Computed values

tetragonal Li2 Na1 Np1 O4 (space group I-4m2) / r2SCAN+U / cell volume per atom: 11.4 Å^3/atom
Mg2SBr2 (space group R-3m) / r2SCAN+rVV10 / S quadrupolar coupling constant C_Q (absolute value): 2.28 MHz / highest S NQR frequency: 1.14 MHz / Br-site V_zz: -0.63 ×10²¹ V/m² / EFG asymmetry (Br): 0.00 / Br quadrupolar coupling constant C_Q (absolute value): 4.72 MHz / highest Br NQR frequency: 2.36 MHz